Computed values

HSE03 run on CuPt-type InAlP2, (11-20) face, 4.0 Å film finished: EA = 3.5 eV
GGA-PBEsol run on ilmenite NaSbO3 in R-3, (11-20) surface, 5.3 Å film finished: EA = 4.5 eV
HSE06@PBE run on cotunnite strontium fluoride, (010) face, 5.7 Å film finished: EA = 1.1 eV
rSCAN run on Cd2STe in R3m, rhombohedral, (11-20) face, 4.4 Å film finished: EA = 3.6 eV
PW91 run on chalcopyrite zinc silicon phosphide, (110) face, 13.4 Å film finished: EA = 4.7 eV
PBE+D3(BJ) run on AsPTe3 in C2/m, sheet, 2 layers finished: EA = 4.0 eV
r²SCAN run on In2GaPAs2 in P3m1, trigonal, (11-20) face, 8.4 Å film finished: EA = 3.9 eV
HSE06@PBE run on Al2SeS in R3m, rhombohedral, freestanding sheet, 1 layer (remark: doubtful) finished: EA = 3.7 eV
GGA-PBE run on MgCd3Se2Te2 in P3m1, trigonal, (11-20) face, 11.3 Å film finished: EA = 4.0 eV
GGA-PBE run on Al3BAs4 in R3m, (11-20) surface, 9.6 Å film finished: EA = 4.3 eV
HSE run on 6H-CdI2 in P-3m1, sheet, 2 layers finished: EA = 3.6 eV
GGA-PBE run on zinc blende SnGe, (110) face, 6.6 Å film, hydrogen-capped finished: EA = 3.8 eV
PBEsol+D3 run on aluminum arsenide, (10-10)-oriented slab, about 14 Å thick, with Sb for the outermost As finished: EA = 3.8 eV
PBEsol+D3(BJ) run on cinnabar HgTe in P3121, (10-10) surface, 9.6 Å film finished: EA = 3.9 eV; vs measured: HgTe (F-43m): electron affinity 5.5 eV
r2SCAN+D3(BJ) run on SiH in P-3m1, sheet, 2 layers finished: EA = 2.9 eV
HSE run on Cd2PCl in P3m1, trigonal, (11-20) face, 6.5 Å film finished: EA = 3.8 eV